Calculated properties

Compound & Symmetry & System & Theory & Result \\
\hline
Mn2SbI & R-3m, no. 166 & - & r2SCAN+rVV10, averaged at 300 K & mean hole effective mass mh* 0.71 m₀ \\
BiPdS & P213 & - & r2SCAN meta-GGA & cell volume per atom 21 Å3/atom \\
molybdenum nickel aluminum boride (Mo4Ni3Al5B4) & Pmmm, no. 47 & - & r2SCAN meta-GGA & modulus of elasticity in shear 120 GPa; modulus of elasticity in tension 304 GPa \\
Tl2Ge4O9 & P63/m, no. 176 & - & HSE06 hybrid DFT & calculated direct gap Eg^dir 4.14 eV; calculated Eg^SOC 3.91 eV \\
lanthanum ruthenium hydride (LaRuH5) & Immm, no. 71 & - & r2SCAN meta-GGA & volumetric mass density 6.03 g/cm^3; signed distance to the hull of all other phases (positive above) 46 meV per atom \\
OsRhIr2Al4 & P4/mmm & - & DFT (PBE) & calculated bandgap 0.0 eV \\
rubidium thorium oxide (Rb2ThO3) & C2/m, no. 12 & - & HSE06 hybrid DFT & cell volume per atom 20 Å3/atom \\
ThCl & R-3m & - & r2SCAN meta-GGA & magnetic moment per atom 0.0 Bohr magnetons per atom \\
Rb3BN2 & C2/c, no. 15 & gap: HSE06, wavelength: 589, thickness: 500 & r2SCAN with independent particles and HSE06's gap & independent-particle electronic dielectric constant 3.40 \\
Ti(SCN)2Cl2 & P-1, no. 2 & - & r2SCAN+rVV10 & lowest optical phonon frequency ω_opt(Γ) 54 cm-1; top of the phonon spectrum at Γ with the LO–TO correction applied 2148 cm-1; total hyperbolic bandwidth 346 cm-1; lowest polar transverse optical phonon frequency ωTO 86 cm-1 \\
nickel beryllium boride (NiBe5B2) & I4/mcm, no. 140 & - & r2SCAN meta-GGA & cell volume per atom 8 Å3/atom \\
intermetallic Th3NiGa2Al3 & P-62m, no. 189 & - & r2SCAN meta-GGA & ρ(300 K) 67 micro-ohm cm \\
iron zirconium selenide (FeZrSe) & F-43m, no. 216 & - & r2SCAN meta-GGA & volumetric mass density 7.68 g/cm^3; signed distance to the hull of all other phases (positive above) 573 meV per atom; cohesive energy (E_coh) 4.76 eV atom⁻¹ \\
intermetallic Fe2PtCu & P4/mmm, no. 123 & - & r2SCAN, from the Fermi surface & ⟨ħω_p⟩ 6.64 eV \\
hafnium tantalum cobalt telluride (Hf3Ta3CoTe2) & P-62m, no. 189 & - & r2SCAN+rVV10 & magnetic moment per atom 0.0 Bohr magnetons per atom \\
CaAlB3O7 & Cmme & - & r2SCAN meta-GGA & magnetic moment per atom 0.0 Bohr magnetons per atom \\
Ge4Ir2S5 & Cmc21, no. 36 & - & r2SCAN meta-GGA & magnetic moment per atom 0.0 Bohr magnetons per atom \\
NaLiHg2 & P4/mmm & - & r2SCAN meta-GGA & magnetic moment per atom 0.0 Bohr magnetons per atom \\
PtSeS & P2/m, no. 10 & - & r2SCAN+rVV10 & volumetric mass density 8.42 g/cm^3; signed distance to the hull of all other phases (positive above) 4 meV per atom; cohesive energy (E_coh) 4.41 eV atom⁻¹ \\
TlAlO2 & I-42d & - & HSE06 hybrid DFT & formation enthalpy -2.1 eV atom⁻¹ \\
barium palladium phosphide (BaPd2P2) & I4/mmm, no. 139 & - & r2SCAN meta-GGA & flat-surface solar absorptance 47 %; plasmonic FOM (−Re ε/Im ε) at 633 nm 0.03; reflectivity at 633 nm 40 %; luminous transmittance in daylight (10 nm film) 56 %; reflectance contrast between polarisations at 633 nm 15 points; middle principal plasma frequency normalised by the highest 1 \\
hexagonal HgO & - & - & r2SCAN+rVV10 & wavenumber of the softest optical phonon 41 cm-1; top of the phonon spectrum at Γ with the LO–TO correction applied 641 cm-1; total hyperbolic bandwidth 157 cm-1 \\
Na2SiS3 & Cmc21, no. 36 & - & r2SCAN meta-GGA & formation enthalpy -1.2 eV atom⁻¹ \\
ReSeS & F-43m, no. 216 & - & TASK & calculated Eg^dir − Eg (TASK) 0.48 eV \\
potassium silver chloride (KAgCl2) & P4/mmm, no. 123 & temperature: 300, carriers: holes, doping: 19 & AMSET in r2SCAN with spin-orbit coupling & AMSET hole drift mobility at T = 300 K 9 cm²/Vs; p-type Seebeck coefficient S (10¹⁹ cm⁻³, 300 K, AMSET) 352 μV/K; maximum p-type power factor at 300 K from AMSET 10.5 μW/(cm K²) \\
bismuth tin iodide (Bi2SnI2) & R-3m, no. 166 & - & vdW-DF3-opt2 & cell volume per atom 39 Å3/atom \\
Sc3AsO6 & P-3 & - & G0W0@r2SCAN & minimum over k of Ec(k) − Ev(k) in r2SCAN-based G0W0 6.21 eV; difference between the direct and fundamental band gaps (G0W0 from r2SCAN) 0.24 eV \\
LiHF2 & I-4m2, no. 119 & - & r2SCAN meta-GGA & magnetic moment per atom 0.0 Bohr magnetons per atom \\
tetragonal DyOCl & - & - & r2SCAN+rVV10 & volumetric mass density 7.20 g/cm^3; signed distance to the hull of all other phases (positive above) -122 meV per atom \\
Bi2S2ICl & Pmm2, no. 25 & - & HSE06+D3 & cell volume per atom 30 Å3/atom \\
Ba2GeS4 & Pnma, no. 62 & - & r2SCAN+rVV10 & formation enthalpy -1.7 eV atom⁻¹ \\
mercury molybdenum oxide (Hg2MoO4) & P2/c, no. 13 & - & r2SCAN+D4 & electron band mass 0.77 m₀ \\